| Compound | Case | Functional | Remark | Result |
|---|---|---|---|---|
| freestanding (-101)-oriented monoclinic Hf0.5Zr0.5O2 (P21/c) thin film with a thickness of 8 cation layers | Hf/Zr alternating plane by plane, εxx = εyy = +1.5%, unpassivated | PBEsol on r2SCAN+rVV10 geometries | not checked against measurements | surface energy γ (mean of both faces, relative to the equally strained crystal) 1.33 J/m^2; total energy referenced to the zero-strain bulk monoclinic phase (space group P21/c) 397.0 meV per cation; energy of the corresponding bulk at the same strain with respect to unstrained monoclinic (P21/c) bulk 23.0 meV per cation; magnitude of the vacuum-level offset between the two faces 0.00 eV |
| vacuum-separated HfO2 (100) slab containing 8 cation planes and constructed from the tetragonal structure (space group P42/nmc) | indices referred to a 3.6 × 3.6 × 5.2 Å cell, 1 × (2 N substituting for 3 O) per 37 Å² surface cell on each side | one-shot HSE06 on r2SCAN+rVV10 orbitals and geometries | not checked against measurements; it may have no barrier to the lower form; only metastable | surface energy γ (mean of both faces, relative to the crystal and free NH3 and H2O at 0 K) 3.22 J/m^2; energy measured from bulk monoclinic (P21/c) and reservoirs of free NH3 and H2O at 0 K 1078.2 meV per cation |
| free-standing (101) slab of polar orthorhombic (Pca21) ZrO2 with 8 cation layers | c-axis polarization, per 37 Å² cell: 1 extra F⁻ on the positive side, 1 F in place of O on the negative side | one-shot HSE06 on r2SCAN+rVV10 orbitals and geometries | not checked against measurements | surface energy γ (mean of both faces, relative to the crystal and free HF and H2O at 0 K) 0.93 J/m^2; energy measured from bulk monoclinic (P21/c) and reservoirs of free HF and H2O at 0 K 330.1 meV per cation; bulk energy of the parent phase with respect to monoclinic P21/c bulk 62.4 meV per cation; ΔE_rxn per surface charge pair for bare slab + HF → modified slab + H2O -3.957 eV; ΔIP vs. bare film (bulk VBM reference, mean of both surfaces) 0.44 eV |